First-principles data

Crystal, Space group, Functional, Remark, Result
rhombohedral Ga4AsSb3, R3m, PBE, -, energy of formation -0.20 eV/atom
orthorhombic NiSiSb, Pbca, PBE, -, largest spin moment on one atom 0.000 μB
TaVS8, P422, PBEsol, doubtful: it includes the strain energy of another functional's geometry, energy of formation -0.60 eV/atom
cubic LiMgPdCd, F-43m, PET-OMat-S (machine-learned potential), without LO-TO splitting, top optical phonon 331 cm-1